DFT results

HfAgZn2 [#225]; LDA; incompressibility: 135 GPa
ordered Zn0.5Hg0.5S [#156]; LDA; incompressibility: 72 GPa
FeCo4Ge3 [#123]; MACE-MPA-0 (machine-learned potential); incompressibility: 182 GPa
Ti3ZnCo2 [#123]; r²SCAN; incompressibility: 165 GPa
CaAl2Te4 [I422]; BEEF-vdW; incompressibility: 26 GPa
LuTeH [#187]; LDA; incompressibility: 87 GPa
RbKNa4H6 [#12]; LDA; incompressibility: 20 GPa
AlW2Mo5 [#139]; GGA-PBEsol; incompressibility: 260 GPa